Crystal  Space group  Case  Functional  Maximum spin magnetic moment on a single atom [μ_B]
BaF6Os (11-20) surface  R-3  d_slab = 7.5 Å  r2SCAN+D3(BJ)-ATM  1.149